Calculated properties

Crystal; Symmetry; Method; G [GPa]; Modulus of elasticity [GPa]
Ni5SiBi; I4/mmm; r²SCAN; 68; 175